Calculated properties

Q: What does CHGNet 0.3.0 (machine-learned potential) give for ordered Cd0.75Zn0.25S (space group P-43m, No. 215) (in the Cd3ZnSe4 lattice)?
A: The aggregate compressional wave velocity VP is 3.725 km/s, the polycrystalline shear wave velocity is 1.861 km/s and the θD from elastic constants is 204.2 K.

Task: estimate the PET-MAD-S 1.6 (machine-learned potential) result for Ga3N2As (space group P3m1, No. 156).
Answer: formation energy -0.29 eV atom⁻¹

Task: estimate the GGA-PBEsol result for MgZnSnGeO6 (space group R3) (at 6 GPa).
Answer: reciprocal of the direction-averaged inverse hole effective mass 2.071 m_0

Q: What does PET-OMat-S (machine-learned potential) give for Bi2FeAlO6 (space group R3) (remark: not the ground state; without LO-TO splitting)?
A: The highest-frequency Γ mode without LO–TO splitting is 666 cm-1.

Task: estimate the HSE03 result for a two-dimensional crystal of SnSSe (remark: doubtful).
Answer: conduction band minimum below the vacuum level 5.21 eV

Task: estimate the GGA-PBEsol result for TiNb3Ta2C6 (space group Pm, No. 6) (-3.6% uniaxial deformation along [010], cell otherwise fixed).
Answer: density of states within about 0.4 eV of the Fermi energy 0.326 states/eV per atom, ΔE vs. the undeformed cell 29.48 meV per atom and axial stress under uniaxial loading (tensile positive) -24.77 GPa

Q: What does LAK give for Ga4As3Bi (space group P-4m2, No. 115)?
A: The theoretical Eg is 0.00 eV.

Q: What does HSE give for LiKSe (space group P4/nmm, No. 129)?
A: The theoretical Eg is 3.64 eV.